Simulation summary

When a freestanding (101)-oriented tetragonal Hf0.5Zr0.5O2 (P42/nmc) thin film with a thickness of 6 cation layers (indexed on a 3.6 × 3.6 × 5.2 Å cell, Hf and Zr in alternate planes, bare, doped with 1 La for Hf and 1 F for O per 45 Å² cell, dopants in the outermost cation layer) is calculated with one-shot HSE06 on r2SCAN+rVV10 orbitals and geometries (remark: the same calculation in r2SCAN+rVV10 missed its lab check; the doped film is only metastable; the doped film is only metastable with the dopants in the middle), the segregation energy from the film's middle (negative if favorable) is -2.061 eV per La. When a free-standing (101) film of 6 cation layers cut from tetragonal (P42/nmc) HfO2 (indexed on a 3.6 × 3.6 × 5.2 Å cell, with 2 H2O taken up on each face, doped with 2 La for Hf and 1 O vacancy per 45 Å² cell, dopants in the outermost cation layer at the face with the lower vacuum level before doping) is calculated with r2SCAN+rVV10 (remark: this method missed its lab check; includes the doped film's leaving its phase; includes a lasting rearrangement of the host; the doped film is only metastable with the dopants in the middle), the segregation energy from the film's middle (negative if favorable) is -0.710 eV per La. We ran LDA on r2SCAN+rVV10 geometries on a free-standing slab model of the anatase (I41/amd) TiO2 (101) surface containing 6 cation layers (2×1 cell, bare, doped with 1 La for Ti and 1 F for O per 39 Å² cell, dopants in the second cation layer) (remark: the same calculation in r2SCAN+rVV10 missed its lab check) and found that its segregation energy from the film's middle (negative if favorable) is -0.160 eV per La. When a freestanding (100)-oriented ZrO2 thin film 6 cation layers thick, cut from the ferroelectric orthorhombic Pca2_1 phase (polar axis c, 1×2 cell, bare, doped with 1 La for Zr and 1 F for O per 51 Å² cell, dopants in the second cation layer) is calculated with PBEsol on r2SCAN+rVV10 geometries (remark: the same calculation in r2SCAN+rVV10 missed its lab check), the segregation energy from the film's middle (negative if favorable) is -0.586 eV per La.